Calculated properties

Formula, Case, Theory, Remark, "E_B(F 1s) (adsorbate-free surface E_vac = 0, calibrated to one experimental line) [eV]"
"Al2O3(0001) (α phase, clean surface)", "F atom (bonded to Al of the surface) of reacted SF4 (split into F3S (on O) and F (on Al)), surface concentration Γ = 0.73 nm⁻²", HSE06 ΔSCF on r2SCAN+rVV10 geometries, "its lab check passed, but had no case like this; other products may be lower", 689.40